crystal, symmetry, case, theory, remark, formation energy [eV]
PbFCl-type ZrOS, -, "neutral Li at an interstitial site (Li_i), pure-element reservoirs, 24-atom supercell", DFT-PBE, -, 1.6
YNiO3, Pnma, "neutral O vacancy (5-fold site), 40-atom cell, from the pure elements", DFT-PBE, -, 2.4
phenacite-type Ge3N4, -, "neutral vacant Ge site (Va_Ge), Ge-rich environment, 28 atoms per supercell", DFT-PBE, doubtful: it includes the strain energy of another functional's geometry, 8.6
trigonal GeBi3SbTe7, P3m1, "neutral Sb-on-Bi antisite (Sb_Bi) (site 3 of 3), pure-element reservoirs, 36-atom supercell", PET-MAD-S 1.6 (machine-learned potential), doubtful: it includes the strain energy of another functional's geometry, 0.3